{"formula": "aminated (001) surface of monoclinic HfO2 with bridging NH2 and OH densities of 3.8 and 3.8 nm⁻², respectively", "case": "tricarbonyl(trimethylenemethane)ruthenium adsorbed, in-plane cell area 1.06 nm², pressure of the gas 10 Pa", "xc": "transition-state theory on rev-vdW-DF2//r2SCAN+rVV10", "remark": "not checked against measurements; a lower, reacted state exists; the slab has a lower form", "log10 of the equilibrium site occupancy (fraction of sites) by the intact molecule at 250 °C, neglecting reactions": -9.6}
{"formula": "bare TiN(100)", "case": "dicarbonyl(cyclopentadienyl)(ethyl)ruthenium adsorbed, 1.16 nm² cell, gas at 10 Pa", "xc": "transition-state theory on r2SCAN+rVV10", "remark": "not checked against measurements", "log10 of the equilibrium site occupancy (fraction of sites) by the intact molecule at 250 °C, neglecting reactions": 0.0}
{"formula": "clean (0001) surface of ruthenium", "case": "triethylaluminium adsorbed on a full inhibitor layer of butanethiol (bound by BuSH → C4H9S* + ½ H2; 5.7 per nm²), less one molecule per cell,, in-plane cell area 1.57 nm², pressure of the gas 10 Pa", "xc": "transition-state theory on optB88-vdW//r2SCAN+rVV10", "remark": "not checked against measurements; with estimated vibrations", "log10 of the equilibrium site occupancy (fraction of sites) by the intact molecule at 250 °C, neglecting reactions": -7.8}
{"formula": "amorphous SiO2 with 4.1 OH per nm²", "case": "tetrakis(dimethylamido)hafnium adsorbed on a full inhibitor layer of (dimethylamino)dimethyl(octyl)silane (bound by SiMe2(nOct)(NMe2) + H* → SiC10H23* + C2H7N; 2.8 per nm²), 1.45 nm² cell, gas at 10 Pa", "xc": "transition-state theory on r2SCAN+rVV10", "remark": "not checked against measurements; one patch of a glass that a learned potential made; the slab has a lower form; with estimated vibrations", "log10 of the equilibrium site occupancy (fraction of sites) by the intact molecule at 250 °C, neglecting reactions": -6.2}
{"formula": "Si0.5Ge0.5(100) whose mixed Si-Ge dimers bear OH on Si and H on Ge, on alternating sides of the row", "case": "tetrakis(dimethylamido)hafnium adsorbed on a full inhibitor layer of (dimethylamino)trimethylsilane (bound by SiMe3(NMe2) + H* → SiC3H9* + C2H7N; 3.3 per nm²), in-plane cell area 1.22 nm², pressure of the gas 10 Pa", "xc": "transition-state theory on ωB97M-V//r2SCAN+rVV10", "remark": "not checked against measurements; one random arrangement of the alloy; with estimated vibrations", "log10 of the equilibrium site occupancy (fraction of sites) by the intact molecule at 250 °C, neglecting reactions": -9.3}
{"formula": "amorphous Al2O3 with 7.2 OH per nm²", "case": "MoCl5 adsorbed on a full inhibitor layer of 1,2-ethanedithiol (bound by ethanedithiol + OH* → C2H5S2* + H2O; 2.7 per nm²), 1.11 nm² cell, gas at 10 Pa", "xc": "transition-state theory on r2SCAN+rVV10", "remark": "not checked against measurements; one patch of a glass that a learned potential made; the reference layer relaxed to a lower form; the slab has a lower form; with estimated vibrations", "log10 of the equilibrium site occupancy (fraction of sites) by the intact molecule at 400 °C, neglecting reactions": -4.9}
{"formula": "hydroxylated monoclinic ZrO2(-111), with 4.5 bridging OH per nm², carrying the product of O-H* + MoCp2H2 → O-MoH2(C5H5)* + CpH", "case": "H2 adsorbed, in-plane cell area 1.33 nm², pressure of the gas 10 Pa", "xc": "transition-state theory on r2SCAN+rVV10", "remark": "not checked against measurements", "log10 of the equilibrium site occupancy (fraction of sites) by the intact molecule at 250 °C, neglecting reactions": -7.8}
{"formula": "amorphous MoO3 with 4.1 OH/nm² (model of the native oxide on Mo)", "case": "H2O adsorbed on a full inhibitor layer of acetic acid (bound by AcOH + OH* → C2H3O2* + H2O; 4.1 per nm²), in-plane cell area 1.46 nm², pressure of the gas 10 Pa", "xc": "transition-state theory on r2SCAN+rVV10", "remark": "this method missed its lab check on layers' densities and losses; one patch of a glass that a learned potential made", "log10 of the equilibrium site occupancy (fraction of sites) by the intact molecule at 250 °C, neglecting reactions": -7.0}
{"formula": "(2×1)-O/W(110) with 1/2 ML of O at 3-fold sites", "case": "MoO2Cl2 adsorbed on a full inhibitor layer of aniline (bound by aniline → C6H6N* + ½ H2; 3.5 per nm²), less one molecule per cell,, in-plane cell area 1.70 nm², pressure of the gas 10 Pa", "xc": "transition-state theory on optB88-vdW//r2SCAN+rVV10", "remark": "not checked against measurements; with estimated vibrations", "log10 of the equilibrium site occupancy (fraction of sites) by the intact molecule at 400 °C, neglecting reactions": 0.0}
{"formula": "bare cubic TaN(100), distorted", "case": "MoO2Cl2 adsorbed on a full inhibitor layer of acetic acid (bound by AcOH → C2H3O2* + ½ H2; 5.2 per nm²), in-plane cell area 1.54 nm², pressure of the gas 10 Pa", "xc": "transition-state theory on optB88-vdW//r2SCAN+rVV10", "remark": "not checked against measurements; the adsorbed precursor is ionized, so this holds only at about one per cell; the ideal slab's distortion is peculiar to this cell; with estimated vibrations", "log10 of the equilibrium site occupancy (fraction of sites) by the intact molecule at 400 °C, neglecting reactions": -5.6}
{"formula": "bare Mo(110)", "case": "MoCl5 adsorbed on a full inhibitor layer of CF3C2H4SH (bound by CF3C2H4SH → C3H4SF3* + ½ H2; 5.9 per nm²), 1.54 nm² cell, gas at 10 Pa", "xc": "transition-state theory on rev-vdW-DF2//r2SCAN+rVV10", "remark": "not checked against measurements; with estimated vibrations", "log10 of the equilibrium site occupancy (fraction of sites) by the intact molecule at 400 °C, neglecting reactions": -11.0}
{"formula": "amorphous Ta2O5 at an OH density of 4.7 per nm² on which Mo(C6H6)2 has bound as O-Mo(C6H6)(C6H6·H)* by taking H from a surface O-H*", "case": "H2 adsorbed, in-plane cell area 1.27 nm², pressure of the gas 10 Pa", "xc": "transition-state theory on r2SCAN+rVV10", "remark": "not checked against measurements; one patch of a glass that a learned potential made; the slab has a lower form", "log10 of the equilibrium site occupancy (fraction of sites) by the intact molecule at 250 °C, neglecting reactions": -7.5}
{"formula": "clean (110) surface of copper", "case": "HfCl4 adsorbed on a full inhibitor layer of (dimethylamino)trimethylsilane (bound by SiMe3(NMe2) → SiC5H14N* + ½ H2; 1.9 per nm²), less one molecule per cell,, in-plane cell area 1.08 nm², pressure of the gas 10 Pa", "xc": "transition-state theory on optB88-vdW//r2SCAN+rVV10", "remark": "not checked against measurements; the inhibitors move aside, over an unknown barrier; with estimated vibrations", "log10 of the equilibrium site occupancy (fraction of sites) by the intact molecule at 250 °C, neglecting reactions": 0.0}
{"formula": "Si(100)-(2×1), with one H on each dimer atom, carrying the product of Mo(MeCp)(CO)2(NO) → Mo(MeCp)(CO)(NO)* + CO", "case": "H2 adsorbed, in-plane cell area 1.18 nm², pressure of the gas 10 Pa", "xc": "transition-state theory on ωB97M-V//r2SCAN+rVV10", "remark": "not checked against measurements", "log10 of the equilibrium site occupancy (fraction of sites) by the intact molecule at 250 °C, neglecting reactions": -6.8}
{"formula": "bare Co(0001)", "case": "MoO2Cl2 adsorbed on a full inhibitor layer of butanal (bound by butanal → C4H7O* + ½ H2; 6.1 per nm²), less one molecule per cell,, 1.47 nm² cell, gas at 10 Pa", "xc": "transition-state theory on rev-vdW-DF2//r2SCAN+rVV10", "remark": "not checked against measurements; it binds more strongly between the inhibitors; the reference layer relaxed to a lower form; with estimated vibrations", "log10 of the equilibrium site occupancy (fraction of sites) by the intact molecule at 400 °C, neglecting reactions": -10.5}